When the reaction HCl(g) → Cl(surface) + 1/2 H2(g) on Cl/Ir(100) with 0.9 Cl atoms nm⁻² adsorbed on the originally clean surface (surface unit cell of 1.18 nm²) is calculated with rev-vdW-DF2//r2SCAN+rVV10 (remark: r2SCAN+rVV10 missed its lab check), the mean reaction energy (from zero up to this coverage) is -1.21 eV. When an In atom (bonded to 5 O; to 6 O without the defect; 2.12 Å from the defect) at an O vacancy (charge +2; the missing O was bonded to 4 In; nearest metals In at 2.1 Å, In at 2.2 Å, In at 2.2 Å, In at 2.2 Å and Ga at 3.4 Å) in amorphous indium gallium oxide with an atomic In:Ga ratio of 1:1 is calculated with r2SCAN (remark: not checked against measurements; a learned potential made the glass; without the cell's charged background, about 0.2 eV higher per unit of positive charge; with the core hole its sign may differ), the initial-state In 1s binding-energy shift (relative to its element's mean in the defect-free film) is 0.25 eV and the initial-state In 1s binding-energy shift (relative to the same atom without the defect) is 0.23 eV. We ran rev-vdW-DF2 on B penetration into Mo(100) (1.3 B/nm², most stable site at depth ≤ 2.15 Å → most stable site at 2.15–4.3 Å depth) (remark: not checked against measurements; a host atom moved far off its site; metastable, as a structure with a displaced host atom lies lower; not the effective barrier, as the route passes a lower minimum that would trap the atom) and found that its energy of the saddle point relative to the starting site (without zero-point energy) is 2.34 eV. When Mn<sub>i</sub> in zinc-blende Si<sub>0.5</sub>Ge<sub>0.5</sub> (an ordered alloy, charge +2, spin 5/2, about Td symmetry, nucleus: Si with 4 Ge at 2.40 Å, 4.63 Å from the atom with the most spin, mean of 12 alike) is calculated with HSE06 (remark: the isotropic part lacks core polarization), the principal ²⁹Si hyperfine value (smallest in size) is -0.86 MHz, the principal ²⁹Si hyperfine value (middle in size) is -0.93 MHz and the principal ²⁹Si hyperfine value (largest in size) is -1.62 MHz. We ran PBEsol ΔSCF on HSE06 geometries on an O atom (bonded to 3 Al at 1.77 to 1.81 Å; 2.0 Å from the defect's centre; 3.0 Å into the amorphous Al2O3 from the interface) at an O vacancy (charge +2; 4.2 Å into the amorphous Al2O3 from the interface) in a stack of HfO<sub>2</sub> on Al<sub>2</sub>O<sub>3</sub> (both amorphous) (remark: atoms' shifts narrowly missed their lab check; one small model of the interface; includes a wider rearrangement of the stack) and found that its core-level O 1s binding-energy shift (relative to the same atom without the defect) is 1.34 eV, its initial-state part of the O 1s shift (relative to the same atom without the defect) is 1.40 eV and its final-state (screening) part of the O 1s shift (relative to the same atom without the defect) is -0.06 eV. We ran HSE06 on r2SCAN geometries on SnO2 (P42/mnm) with I on 3.12% of the O sites (1.7×10²¹ cm⁻³) (periodic array of neutral dopants, at the undoped r2SCAN lattice, site symmetry m, no spin-orbit coupling) (remark: not checked against measurements; the host is distorted throughout the cell; another form is close in energy, and other methods may prefer it) and found that its band velocity relative to the undoped band's (corrected for the array's band folding, at the Fermi surface) is 0.96, its spectral weight kept by the unfolded band (at the Fermi surface) is 89 %, its share of the band on I (at the Fermi surface) is 3.2 % and its share of the band on the replaced atom before doping (at the Fermi surface) is 1.5 %. When gaseous SnCl3(NHMe) (name: trichloro(methylamido)tin) is calculated with G0W0@ωB97X-D3(BJ)//ωB97X-D3(BJ), the binding energy of occupied level 1 (counted from the highest, with levels of like energy grouped) is 10.0 eV. When an O atom (bonded to 1 In and 2 Ga; 3.82 Å from the defect) at an O vacancy holding one H (charge +1; as H on metal; the missing O was bonded to 1 In and 2 Ga; nearest metals Ga at 1.6 Å, Ga at 2.0 Å, In at 2.5 Å, Ga at 3.3 Å and Ga at 3.6 Å) in amorphous indium gallium oxide with an atomic In:Ga ratio of 1:5 is calculated with LAK on r2SCAN geometries (remark: such values missed their lab check; a learned potential made the glass), the quadrupole coupling C_Q of ¹⁷O is 4.48 MHz. We ran harmonic transition-state theory on RPBE//rev-vdW-DF2 on the reaction HCOOH* → HCOO* + H* on Ru(0001) precovered with 1.9 chd per nm² (1.59 nm² cell, chd: 1,3-cyclohexadiene) (remark: any barrier to entering the layer is left out) and found that its log10 of the reaction probability per collision from the gas (300 °C, if the layer doesn't block it) is -5.5. We ran LDA + Landauer transport on Mn replacing Si at the Σ = 9 (221)[1-10] symmetrical tilt grain boundary in C1 (fluorite) CoSi<sub>2</sub> (GB solute coverage = 2.36 atoms nm⁻²) (remark: the same calculation in r2SCAN missed its lab check on pure metals' clean boundaries; what a magnetic solute adds depends strongly on the functional; may not be converged) and found that its specific resistance added to the clean boundary's is 0.78 fΩ m², its specific resistance is 2.66 fΩ m², its mean electron reflection probability is 68.6 % and its Landauer conductance per area is 0.2581 ×10¹⁵ S/m². We ran harmonic transition-state theory on optB88-vdW//rev-vdW-DF2 on the reaction Ti(CH2)(CH3)Cp2* → Ti(CH3)Cp2* + CH2* on Si-terminated C49-TiSi2(021) (axes a < c < b) (remark: the same calculation in rev-vdW-DF2 missed its lab check on barriers) and found that its log10 of the forward rate constant in s⁻¹ (200 °C) is 3.9, its log10 of the forward rate constant in s⁻¹ (300 °C) is 5.4, its log10 of the forward rate constant in s⁻¹ (400 °C) is 6.4 and its log10 of the backward rate constant in s⁻¹ (300 °C, per site at unit coverages) is 7.9. We ran DD-RSH-CAM on B<sub>Si</sub> in 4H-carborundum (substitutional site 2b, coordination number 4 with C ligands, mean bond length at the site 1.89 Å) (remark: this method missed its lab check on levels) and found that its emission width at 300 K (electron capture at charge 0) is 0.64 eV. When Mn on Hf's site in HfSiO4 (space group I41/amd) (net spin 4 μB at charge -1 and 5 μB at charge -2) is calculated with HISS, the mass-weighted displacement ΔQ between the charge states (-1/-2) is 2.97 amu^½ Å and the largest displacement of an atom between the charge states (-1/-2) is 0.19 Å. We ran PBEsol on HSE06 geometries on Al on Zr's site next to interstitial H in monoclinic ZrO2 (space group P21/c) (charge -1, spin 1/2, about C1 symmetry, nucleus: Zr with 7 O at 2.03 to 2.31 Å, 3.92 Å from the atom with the most spin) (remark: hardly checked against measurements for such a metal; this charge is never the stable one; much of the isotropic part may be the PAW potential's error; the isotropic part is numerically unsure by about 3 MHz; the orbital term is left out, and may be large; the isotropic part lacks core polarization) and found that its isotropic ⁹¹Zr hyperfine coupling a is 7.02 MHz. We ran LAK with a full core hole on r2SCAN geometries on an O atom (neighbours Zn at 2.07 Å (which has 4 O), In at 2.15 Å (5 O), In at 2.26 Å (5 O), In at 2.35 Å (6 O)) in amorphous multicomponent oxide with In, Ga and Zn cations in a mole ratio of 2:1:1 (sample 5, generated by quenching, no defect introduced, smeared by 1 eV, energy axis anchored to the peak position measured for ZnO) (remark: such values missed their lab check; a learned potential made the glass) and found that its onset of the O K-edge absorption (where the cross-section reaches 0.25 Mb) is 531.23 eV, its centroid of the O K-edge absorption (over 528 to 548 eV) is 537.82 eV, its peak energy of the O K-edge absorption (1st of 2 peaks) is 533.3 eV and its peak energy of the O K-edge absorption (2nd of 2 peaks) is 537.7 eV. We ran r2SCAN on S<sub>As</sub>–H<sub>i</sub> in gallium monoarsenide (charge 0, C3v symmetry, atom: the defect's S, with 3 Ga as neighbours) and found that its on-site force constant (stiffest axis, with all other atoms held) is 8.44 eV/Å², its on-site force constant (middle axis, with all other atoms held) is 8.44 eV/Å² and its on-site force constant (softest axis, with all other atoms held) is 4.55 eV/Å². When zinc telluride (space group F-43m) (stretched along [110], otherwise unconstrained) is calculated with r2SCAN, the distance between the Zn-Te neighbours that the load stretches most (at 0% tensile strain) is 2.648 Å, the distance between the Zn-Te neighbours that the load stretches most (at 1% tensile strain) is 2.656 Å, the distance between the Zn-Te neighbours that the load stretches most (at 2.5% tensile strain) is 2.667 Å, the distance between the Zn-Te neighbours that the load stretches most (at 5% tensile strain) is 2.689 Å, the distance between the Zn-Te neighbours that the load stretches most (at 7.5% tensile strain) is 2.715 Å and the distance between the Zn-Te neighbours that the load stretches most (at 10% tensile strain) is 2.742 Å. When P63mc 4H-SiC with 1.56% substitution of C by Cd (7.6×10²⁰ cm⁻³) (ordered neutral h-site dopants, 4 Si neighbors, undoped-host lattice (r2SCAN), site sym. 3m, w/o SOC) is calculated with r2SCAN (remark: not checked against measurements), the computed mean energy of the lowest minority-spin impurity band in the gap (above the valence band edge) is 1.75 eV, the computed bottom of the lowest minority-spin impurity band in the gap (above the valence band edge) is 1.66 eV, the computed top of the lowest minority-spin impurity band in the gap (above the valence band edge) is 1.80 eV, the filling of the lowest minority-spin impurity band in the gap is 100 %, the share on Cd of the lowest minority-spin impurity band in the gap is 27 % and the share on Cd's neighbors of the lowest minority-spin impurity band in the gap is 29 %. When gaseous Hf(OMe)4(SMe2) (name: (dimethyl sulfide)tetramethoxohafnium) is calculated with ωB97X-D3(BJ), the zero-point energy is 6.642 eV. We ran LC-ωPBE + transition-state theory with a kT/h prefactor on a Si dangling bond (backed by three Si) near the interface of HfO2 on Si(001) (0.6 Å into the Si from interface 1, the upper (001) face of Si against HfO2, total charge 0, reaction: Si• + HCl → Si-Cl + H) (remark: one path at one site in one model; the bonds that change differ from those named; the released atom ends up bonded, not free; not checked against measurements) and found that its log10 of the zero-point-corrected reverse rate per second (at 125 °C) is -7.7 and its log10 of the zero-point-corrected reverse rate per second (at 400 °C) is 1.0. When polar orthorhombic ZrO<sub>2</sub> (space group 29) with cation-site Ca at 6.25% and compensating O vacancies on 3.12% of the O sublattice (single-domain (001) epitaxial film at +2% in-plane biaxial strain, single Zr<sub>30</sub>Ca<sub>2</sub>O<sub>62</sub> SQS, 1 ∥ long axis, 3 ∥ polarization defined relative to the fluorite phase) is calculated with r2SCAN (remark: not checked against measurements; the polar phase is strongly distorted), the elastic constant C11 is 234 GPa, the elastic constant C22 is 309 GPa, the elastic constant C33 is 355 GPa, the elastic constant C23 is 94 GPa, the elastic constant C13 is 79 GPa and the elastic constant C12 is 65 GPa. When AlN in the zinc blende structure with calcium occupying 2.08% of the cation sites and oxygen 2.08% of the anion sites (no applied stress, one SQS realization with cell contents Al<sub>47</sub>CaN<sub>47</sub>O) is calculated with PBEsol (remark: not checked against measurements), the lattice constant a is 4.392 Å. We ran rev-vdW-DF2 on the reaction Hf(N(CH3)2)CpN* → HfCpN* + N(CH3)2* on Hf/N-terminated HfN(100) (remark: this method puts whole depositions too far uphill) and found that its reaction energy (each species adsorbed separately) is 0.96 eV. When the ligand transfer F* + SiCl3(CH3) → Cl* + SiFCl2(CH3), which hands Cl to a top Hf atom (originally bonded to 6 F) on amorphous-state HfF<sub>4</sub> (surface unit cell of 1.39 nm²) is calculated with transition-state theory on r2SCAN+rVV10 (remark: this method missed its lab check on barriers; one site of one small amorphous model), the log10 of the rate of crossing the barrier in s⁻¹ (from the gas at 1 Torr, per free site, 150 °C) is -0.9, the log10 of the rate of crossing the barrier in s⁻¹ (from the gas at 1 Torr, per free site, 250 °C) is -0.8, the log10 of the rate of crossing the barrier in s⁻¹ (from the gas at 1 Torr, per free site, 350 °C) is -0.7, the log10 of the rate constant of crossing the barrier in s⁻¹ (from the adsorbed state, 150 °C) is 4.6, the log10 of the rate constant of crossing the barrier in s⁻¹ (from the adsorbed state, 250 °C) is 6.0 and the log10 of the rate constant of crossing the barrier in s⁻¹ (from the adsorbed state, 350 °C) is 7.0.